Computed values

| crystal | system | theory | remark | result |
|---|---|---|---|---|
| NH2/NH-terminated amorphous Si3N4 (4.3 NH2/nm², 4.3 NH/nm²) | reaction [C4H7O2]* + HfCp(NMe2)3 → NMe2* + [C4H7O2]Hf(C5H5)(NMe2)2 (HfCp(NMe2)3 = (cyclopentadienyl)tris(dimethylamido)hafnium) at a full inhibitor layer of butanoic acid (bound by nPrCOOH + NH2* → C4H7O2* + NH3; 4.3 per nm²), 10 Pa gas pressure, 1.16 nm² cell | transition-state theory on HSE06-D3(BJ)//r²SCAN+rVV10 | not checked against measurements; from a constrained structure, not a true saddle; its edge-sharing tetrahedra may be unusually reactive; one patch of a glass that a learned potential made; the slab has a lower form; with estimated vibrations | log10 of the forward rate constant from the adsorbed state (s⁻¹) at 250 °C -56.6 |
| clean Ru(0001) | reaction HfCl4 → HfCl3* + Cl* at a full inhibitor layer of acetic acid (bound by AcOH → C2H3O2* + ½ H2; 7.6 per nm²), 10 Pa gas pressure, 1.57 nm² cell | transition-state theory on optB88-vdW//r²SCAN+rVV10 | not checked against measurements; the inhibitors move aside, over an unknown barrier; with estimated vibrations | log10 of the forward rate constant from the adsorbed state (s⁻¹) at 250 °C -6.5 |
| clean TiN(100) | reaction [C5H4N]* + Mo(PhEt)2 → [C5H4N]Mo(PhEt)* + PhEt (Mo(PhEt)2 = bis(ethylbenzene)molybdenum) at a full inhibitor layer of pyridine (bound by pyridine → C5H4N* + ½ H2; 4.5 per nm²), less one molecule per cell,, 10 Pa gas pressure, 1.78 nm² cell | transition-state theory on rev-vdW-DF2//r²SCAN+rVV10 | not checked against measurements; from a constrained structure, not a true saddle; with estimated vibrations | log10 of the forward rate constant from the adsorbed state (s⁻¹) at 250 °C -11.4 |
| methylated amorphous SiO2 (a model of SiOCH), with 2.8 Si-CH3 and 1.4 OH per nm², carrying the product of O-H* + Ru(EtCp)(dmpd) → O-Ru(EtCp)* + Hdmpd | reaction Ru(EtCp)* + H2 → RuH* + EtCpH, 10 Pa gas pressure, 1.45 nm² cell | transition-state theory on rev-vdW-DF2//r²SCAN+rVV10 | not checked against measurements; from a constrained structure, not a true saddle; one patch of a glass that a learned potential made; the precursor's own reaction is doubtful; the slab may have a lower form; with estimated vibrations | log10 of the forward rate constant from the adsorbed state (s⁻¹) at 250 °C 6.1 |
| amorphous HfO2 with 6.7 OH/nm² | reaction O-H* + Ru(cymene)(chd) → O-Ru(chd)(cymene·H)* (Ru(cymene)(chd) = (1,3-cyclohexadiene)(p-cymene)ruthenium), 10 Pa gas pressure, 1.19 nm² cell | transition-state theory on ωB97M-V//r²SCAN+rVV10 | r2SCAN+rVV10 missed its lab check on sticking probabilities; a lower path may exist; one patch of a glass that a learned potential made; with estimated vibrations | log10 of the forward rate constant from the adsorbed state (s⁻¹) at 250 °C -8.5 |
| amorphous Al2O3 with 7.2 OH/nm² | reaction GeH4 → GeH3* + H* (with the H going to the surface's O), 10 Pa gas pressure, 1.11 nm² cell | transition-state theory on optB88-vdW//r²SCAN+rVV10 | r2SCAN+rVV10 missed its lab check on sticking probabilities; includes a surface proton's move; one patch of a glass that a learned potential made; the slab has a lower form; with estimated vibrations | log10 of the forward rate constant from the adsorbed state (s⁻¹) at 250 °C -1.4 |
| monoclinic ZrO2(-111), hydroxylated (4.5 bridging OH per nm²) | reaction O-H* + MoO2Cl2 → O-MoO2Cl* + HCl at a full inhibitor layer of butanal (bound by butanal + H* → C4H9O*; 3.0 per nm²), 10 Pa gas pressure, 1.33 nm² cell | transition-state theory on rev-vdW-DF2//r²SCAN+rVV10 | not checked against measurements; a lower path may exist; from a constrained structure, not a true saddle; the top may be a constrained point on the way into the layer; with estimated vibrations | log10 of the forward rate constant from the adsorbed state (s⁻¹) at 400 °C 6.6 |
| clean W(110) | reaction Hf(OiPr)4 → Hf(OiPr)3* + OiPr* (Hf(OiPr)4 = tetraisopropoxohafnium) at a full inhibitor layer of acetic acid (bound by AcOH → C2H3O2* + ½ H2; 7.4 per nm²), 10 Pa gas pressure, 1.48 nm² cell | transition-state theory on optB88-vdW//r²SCAN+rVV10 | not checked against measurements; from a constrained structure, not a true saddle; with estimated vibrations | log10 of the forward rate constant from the adsorbed state (s⁻¹) at 250 °C -74.1 |
| amorphous WO3 with 4.1 OH per nm² (a model of tungsten's native oxide) | reaction butanal → C4H7O* + H* (as an enolate), 1.46 nm² cell, gas at 10 Pa | transition-state theory on HSE06-D3(BJ)//r²SCAN+rVV10 | r2SCAN+rVV10 missed its lab check on sticking probabilities; a lower path may exist; one patch of a glass that a learned potential made; with estimated vibrations | log10 of the forward rate constant from the adsorbed state (s⁻¹) at 250 °C -0.8 |
| clean Mo(110) | reaction Mo(NtBu)2(NMe2)2 → Mo(NtBu)2(NMe2)* + NMe2* (Mo(NtBu)2(NMe2)2 = bis(tert-butylimido)bis(dimethylamido)molybdenum) at a full inhibitor layer of (dimethylamino)trimethylsilane (bound by SiMe3(NMe2) → SiC5H14N* + ½ H2; 2.0 per nm²), 10 Pa gas pressure, 1.54 nm² cell | transition-state theory on rev-vdW-DF2//r²SCAN+rVV10 | not checked against measurements; the inhibitors move aside, over an unknown barrier; with estimated vibrations | log10 of the forward rate constant from the adsorbed state (s⁻¹) at 250 °C -12.3 |